[DFT-HSE06] Ca2 Mn1 O7 P1 [Cm, #8]: sizes of the largest moments within atomic spheres (Mn) = 1.51 μB
[DFT-HSE06] F4 Mo1 N2 [P1̄, #2]: sizes of the largest moments within atomic spheres (Mo) = 1.03 μB
[DFT-HSE06] F4 In1 O2 [C2/m, #12]: sizes of the largest moments within atomic spheres (O) = 0.28 μB
[DFT-HSE06] EuNiB3O7 [Cmme]: sizes of the largest moments within atomic spheres (Eu) = 5.98 μB, sizes of the largest moments within atomic spheres (Ni) = 1.68 μB
[DFT-HSE06] ZnMnSn2O6 [R3]: sizes of the largest moments within atomic spheres (Mn) = 4.21 μB
[DFT-HSE06] YCl2 [R3m]: sizes of the largest moments within atomic spheres (Y) = 0.32 μB
[DFT-HSE06] Ag1 Cs2 F8 [C2/m, #12]: sizes of the largest moments within atomic spheres (F) = 0.49 μB
[DFT-HSE06] O4 Pa1 Rb2 [I4/mmm, #139]: sizes of the largest moments within atomic spheres (O) = 0.32 μB, sizes of the largest moments within atomic spheres (Pa) = 0.13 μB
[DFT-HSE06] Ca1 Cl5 Cs1 Mn1 [C2/c, #15]: sizes of the largest moments within atomic spheres (Mn) = 4.36 μB
[DFT-HSE06] cobalt tellurite (CoTeO₃) [Pnma, #62]: sizes of the largest moments within atomic spheres (Co) = 2.63 μB
[DFT-HSE06] Fe1 Li1 O6 Pm2 [R3̄, #148] (remark: 4f moments left out): sizes of the largest moments within atomic spheres (Fe) = 2.67 μB
[DFT-HSE06] O6 Rb1 Re1 U1 [Imm2, #44]: sizes of the largest moments within atomic spheres (U) = 0.93 μB, sizes of the largest moments within atomic spheres (Re) = 0.35 μB